Calculations on a P-on-N substitution in beta-N$_{4}$Si$_{3}$ (3-fold Si-coordinated N site, mean distance 1.73 Å, total magnetic moment 1 μB for q = +1 and 0 μB for q = 0, metastable configuration for q = 0) with r²SCAN + one-dimensional multiphonon theory with HSE06 coupling (remark: one charge is never the lowest (negative U); such values missed their lab check badly, and real capture can be far faster) yield a hole capture cross-section σ$_{p}$ at room temperature via direct multiphonon emission, defect charge q = 0 before capture of 1.9e-16 cm².
Calculations on a Zn atom (bonded to 4 O; 3.41 Å from the defect) at interstitial H (charge +1; as a hydroxyl; nearest metals Ga at 2.3 Å, Zn at 2.4 Å, Zn at 2.6 Å, In at 2.8 Å and In at 2.8 Å) in amorphous InGaZnO4 with HSE06 on r²SCAN geometries (remark: such values missed their lab check; a learned potential made the glass; includes a lasting rearrangement of the glass) yield a ⁶⁷Zn quadrupolar coupling constant C_Q of -14.9 MHz.